Computed values

formula  symmetry  case  method  remark  ionisation energy [eV]  lab value
zinc-blende magnesium monosulfide(110) slab  -  -  r²SCAN  -  6.59  -
LiAgO(110) slab  I4/mmm, No. 139  -  r²SCAN  -  4.49  -
ilmenite-type sodium metabismuthate(0001) slab  -  -  r²SCAN  -  6.05  -
ZnIn4P4S(11-20) slab  R3m, No. 160  -  r²SCAN  -  5.42  -
AgIn2SbTe2(001) slab  I-4m2, No. 119  -  r2SCAN+rVV10  -  5.06  -
AcVO4  P21/c  (110) surface  r2SCAN+rVV10  -  7.17  -
Cd2ZnTe3  Cc  (010) surface  r2SCAN+rVV10  -  5.50  -
Ac(CN2)Cl(001) slab  P21/m, No. 11  -  r²SCAN  -  5.59  -
cadmium(II) chromate(011) slab  Cmcm, No. 63  spin polarization neglected  r2SCAN+rVV10  -  7.76  -
Zn4SeS3  R3m  (11-20) surface  r²SCAN  -  6.16  -
K4Fe2O5(001) slab  P21/c, No. 14  -  r²SCAN  -  1.15  -
zircon-type yttrium orthoarsenate(100) slab  -  -  r²SCAN  -  7.78  -
dysprosium ferrite(211) slab  Pm-3m, No. 221  -  r2SCAN+U  4f levels left out  6.33  -
Cu2CdGeTe4(001) slab  I-42m, No. 121  -  r²SCAN  -  4.81  -
ScAlN2  Pmc21  (110) surface  r²SCAN  -  4.43  -
ZnAlSbSe(11-20) slab  R3m, No. 160  -  r2SCAN+rVV10  -  5.21  -
SrP2  P21/c  (010) surface  r2SCAN+rVV10  -  2.99  -
Li5TaO5  C2/m  (010) surface  r²SCAN  -  5.72  -
antifluorite dilithium telluride(111) slab  -  -  r2SCAN+rVV10  -  4.72  -
ZnWO4  P2/c  (010) surface  r2SCAN+rVV10  -  7.44  -
AlN  F-43m  (110) surface  r²SCAN  -  5.81  AlN (P63mc): ionisation energy 9.5 eV (air-exposed epitaxial film, unchanged after sputter and anneal, synchrotron ARUPS)
K2Er2B2SeO10  P21/c  (010) surface  r²SCAN  4f levels left out  4.95  -
α-RbN3  I4/mcm  (112) surface  r²SCAN  -  4.79  -
Bi2SnSe4(0001) slab  R-3m, No. 166  -  r2SCAN+rVV10  -  5.84  -